Simulation summary

InCu2Ga (space group P4/mmm) was studied in DFT (PBEsol) (remark: doubtful: the cell and its end members may not have kept one structure), where its ΔE_mix vs. Pm-3m In3Ga and Pm-3m Cu3Ga equals 147.6 meV per atom.
In2CuGa (space group No. 123) was studied in DFT (PBEsol) (remark: doubtful: the cell and its end members may not have kept one structure), where its ΔE_mix vs. Pm-3m In3Ga and Pm-3m Cu3Ga equals 177.8 meV per atom.